{"compound": "orthorhombic Li2HOCl", "space_group": "Pnma", "method": "DFT (PBEsol)", "static relative permittivity": 4.3}
{"compound": "tetragonal Li2ClI", "space_group": "P4mm", "method": "PBE+D3(BJ)", "static relative permittivity": 8.9}
{"compound": "ThO2", "space_group": "Fm-3m", "system": "+2% biaxial strain in the (001) plane", "method": "PBEsol+D3(BJ)-ATM", "static relative permittivity": 21.4, "observed": "unstrained ThO2 (Fm-3m): static permittivity 18.9 (298 K)"}
{"compound": "orthorhombic GaAl4P5", "space_group": "Imm2", "method": "DFT (PBEsol)", "static relative permittivity": 11.0}
{"compound": "orthorhombic Zn3S2Se", "space_group": "Imm2", "system": "-3% biaxial strain in the (010) plane", "method": "DFT (PBEsol)", "static relative permittivity": 9.2}
{"compound": "cubic Na2MoO4", "space_group": "Fd-3m", "system": "+0.5% uniaxial strain along [001]", "method": "DFT (r2SCAN)", "static relative permittivity": 6.0, "observed": "unstrained Na2MoO4 (Fd-3m): static permittivity 4.1 (ceramic, microwave, 13.394 GHz)"}
{"compound": "tetragonal PbTiO3", "system": "+3% biaxial strain in the (110) plane", "method": "DFT (PBEsol)", "remark": "doubtful", "static relative permittivity": 62.0, "observed": "unstrained PbTiO3 (P4mm): static permittivity 200 (ceramic, approximate)"}
{"compound": "rhombohedral Mg2HfGeO6", "space_group": "R3", "method": "DFT (PBE)", "static relative permittivity": 14.4}
{"compound": "NaBiZr2O6", "space_group": "R3", "method": "DFT (PBEsol)", "static relative permittivity": 33.6}
{"compound": "cubic Sc3InN4", "space_group": "Pm-3m", "system": "-2.4% biaxial strain in the (001) plane", "method": "DFT (PBE)", "remark": "doubtful", "static relative permittivity": 94.4}
{"compound": "rhombohedral Sc2InAlN4", "space_group": "R-3m", "system": "-1% uniaxial strain along [0001]", "method": "DFT (PBEsol)", "static relative permittivity": 35.5}
{"compound": "trigonal K3ClI2", "space_group": "P-3m1", "method": "DFT (PBEsol)", "static relative permittivity": 5.6}